First-principles data

GGA-PBE predicts that B2 NiAl (space group Pm-3m) has a density of states N(E) averaged over approximately E_F ± 0.2 eV of 0.417 states/eV per atom and a mean Fermi velocity ⟨v_F⟩ of 7.297 10⁵ m/s. PET-OMat-S (machine-learned potential) gives ZrNbTi₂Si₄ (space group Pmmm) a formation enthalpy of -0.5 eV/atom. PET-OMat-S (machine-learned potential) gives Ta₄Nb₃C₇ (space group R-3m) a C44 of 205.6 GPa, a ν_VRH of 0.263, an isotropic aggregate V_P of 6.809 km s⁻¹, a polycrystalline shear wave velocity of 3.861 km s⁻¹ and an elastic-constant Debye temperature T_D of 569.3 K. GGA-PBEsol gives LiAgGa₂ (space group Fm-3m) a formation enthalpy of -0.2 eV/atom.